DFT results

Within RPBE, Cr-substituted Cu(111) with 25% Cr in the first atomic layer (remark: the added element's arrangement is assumed) is found to have a work function φ of 4.4 eV.